Computed values

Compound  Symmetry  Functional  Surface energy [J/m2]
Mn4Fe3Se8(01-11)  P-3m1  r²SCAN  0.46
CdIn2PbAs4(103)  I-42m  r2SCAN+rVV10  0.65
BaYCu2O5(102)  P4/mmm  r²SCAN  1.02
Na2RuTaO6(011)  P2_1/c  r²SCAN  1.06